Simulation summary

| Formula | Space group | System | Method | Remark | Result |
|---|---|---|---|---|---|
| rhombohedral Zr₂ZnGa₃ | R3̄m, no. 166 | - | LDA | - | N(E) within ~0.4 eV of EF 0.470 states/eV per atom |
| tetragonal ZrCo₄Ge₆ | I4̄2m, no. 121 | - | N12 | - | N(E) within ~0.4 eV of EF 0.564 states/eV per atom |
| trigonal Ni₂AuIn₂ | P3m1, no. 156 | neutral gold monovacancy (11-fold site), 30-atom supercell | v2-sregTM | - | N(E) within ~0.4 eV of EF 0.613 states/eV per atom |
| rhombohedral TiGaF₆ | R3̄, no. 148 | - | PBEsol | - | N(E) within ~0.4 eV of EF 0.480 states/eV per atom; spin polarization near the Fermi level 97.45 %; largest atomic spin magnetic moment 0.758 μB |
| hexagonal Mn₃Fe₂Si₃ | P6₃/mcm, no. 193 | bismuth substitutional on silicon, dopant: Bi, 16.7% | HSE06 | - | N(E) within ~0.4 eV of EF 0.307 states/eV per atom; spin polarization near the Fermi level -8.07 %; total spin moment per cell 31.51 μB; largest atomic spin magnetic moment 4.029 μB |
| trigonal ordered TiMoSe₀.₅Te₃.₅ | P3m1, no. 156 | - | r2SCAN+rVV10 | - | N(E) within ~0.4 eV of EF 0.308 states/eV per atom |
| tetragonal ordered W₀.₈₇₅Mo₀.₁₂₅ | P4̄m2, no. 115 | manganese substitutional on tungsten (site 3 of 3), dopant: Mn, 14.3% | PBEsol | - | N(E) within ~0.4 eV of EF 0.653 states/eV per atom; spin polarization near the Fermi level 11.95 %; total spin moment per cell 0.943 μB; largest atomic spin magnetic moment 1.082 μB |
| tetragonal BaTeSe₂ | P4mm, no. 99 | - | mBEEF | doubtful: the k-mesh, or the interpolation on it, may be too coarse | N(E) within ~0.4 eV of EF 0.113 states/eV per atom |
| CrMnRh6 | P4/mmm | - | r2SCAN | - | N(E) within ~0.4 eV of EF 1.082 states/eV per atom; spin polarization near the Fermi level 28.92 %; largest atomic spin magnetic moment 3.802 μB |
| Ti2Al | P63/mmc | neutral Ti vacancy (11-fold site), 36-atom cell | HSE06 | - | N(E) within ~0.4 eV of EF 0.706 states/eV per atom |
| TiNb7 | I4/mmm | Sn substituting for Nb (site 2 of 3), 1 in 28 | HISS | - | N(E) within ~0.4 eV of EF 0.989 states/eV per atom |
| tetragonal ordered Mg₀.₅Zn₀.₅Sc | P4/mmm, no. 123 | neutral magnesium monovacancy, 32-atom supercell | PBEsol | - | N(E) within ~0.4 eV of EF 0.987 states/eV per atom |
| trigonal Ti₈Al₂CN₅ | P3̄m1, no. 164 | - | HSE06 | - | N(E) within ~0.4 eV of EF 0.223 states/eV per atom |
| tetragonal IrRhCoAl₃ | P4mm, no. 99 | silver substitutional on iridium, 1-in-4 replacement | PBEsol | - | N(E) within ~0.4 eV of EF 0.366 states/eV per atom; spin polarization near the Fermi level 10.22 %; total spin moment per cell 1.996 μB; largest atomic spin magnetic moment 0.544 μB |
| beta-MoB2 | R-3m | - | PBEsol | - | N(E) within ~0.4 eV of EF 0.293 states/eV per atom |
| orthorhombic TiNbW₂N₄ | Pmm2, no. 25 | - | LDA | - | N(E) within ~0.4 eV of EF 0.321 states/eV per atom |
| tetragonal UReO₆ | P4/mmm, no. 123 | - | PBEsol | - | N(E) within ~0.4 eV of EF 0.611 states/eV per atom; E_mix (ref. UO₃ and ReO₃, both Pm3̄m) 145.0 meV/atom |
| PdNb2S6 | C2/m | - | HSE06+D3(BJ) | - | N(E) within ~0.4 eV of EF 0.077 states/eV per atom |
| Ta₂GaC MAX phase | - | oxygen substitutional on carbon, 1-in-8 replacement | r2SCAN | - | N(E) within ~0.4 eV of EF 0.357 states/eV per atom |
| Co6NiCu5 | Pm | - | GAM | - | N(E) within ~0.4 eV of EF 1.040 states/eV per atom; spin polarization near the Fermi level -72.50 %; largest atomic spin magnetic moment 1.849 μB |
| tetragonal Sr₂CaPd₃Sb₄ | P4̄m2, no. 115 | neutral antimony-on-palladium antisite (5-fold site), 30-atom supercell | r2SCAN+SOC | - | N(E) within ~0.4 eV of EF 0.404 states/eV per atom |
| tetragonal PtPdCuSn | I4̄m2, no. 119 | gallium substitutional on platinum, 1-in-8 replacement | r2SCAN+rVV10 | - | N(E) within ~0.4 eV of EF 0.378 states/eV per atom |
| GeSi4C2 | Cm | neutral Ge interstitial, 42-atom cell | rMS-RPBEl | - | N(E) within ~0.4 eV of EF 0.157 states/eV per atom |
| orthorhombic RuSnPb | Ima2, no. 46 | - | LDA | - | N(E) within ~0.4 eV of EF 0.782 states/eV per atom |